Ga vacancy plus 2 H near the interface of Al$_2$O$_3$ on GaN(0001), 0.8 Å into the GaN from its (0001) gallium-face interface with Al$_2$O$_3$ (interface 1) by HISS (remark: one site in one model; a metastable level in HSE06; includes a wider rearrangement of the stack; a broken-symmetry spin state; the same calculation in HSE06 missed its lab check) -> Fermi level position above the GaN VBM where the stable charge state changes between +2 and +1 1.75 eV
(V_O + H) near the interface of polar-oriented GaN with overlying SiO$_2$, depth 5.8 Å in a-SiO$_2$ from interface 1 with the Ga face (0001) of GaN by TASK (remark: one site in one model; the same calculation in HSE06 missed its lab check) -> Fermi level position above the GaN VBM where the stable charge state changes between +1 and -1 2.80 eV
near-interface N vacancy in HfO$_2$/GaN(0001), 1.5 Å into the GaN from its (0001) gallium-face interface with HfO$_2$ (interface 1) by TASK (remark: one site in one model; the defect moves or rebonds away from this site; includes a wider rearrangement of the stack; the same calculation in HSE06 missed its lab check) -> Fermi level position above the GaN VBM where the stable charge state changes between +3 and +1 1.14 eV
Al vacancy near the pseudomorphic Al$_{0.25}$Ga$_{0.75}$N/GaN(0001) interface, 6.1 Å from interface 2 into the Al$_{0.25}$Ga$_{0.75}$N facing the N-polar (000$\bar{1}$) face of GaN, bonded to 4 N by HSE06 hybrid DFT (remark: one site in one model; a metastable level; the defect moves or rebonds away from this site; this method missed its lab check) -> Fermi level position above the GaN VBM where the stable charge state changes between +3 and +2 0.92 eV, E$_C$ − E$_t$ (+3/+2, GaN) 2.29 eV, Fermi level position above the Al$_{0.25}$Ga$_{0.75}$N VBM where the stable charge state changes between +3 and +2 1.19 eV, E$_C$ − E$_t$ (+3/+2, Al$_{0.25}$Ga$_{0.75}$N) 2.53 eV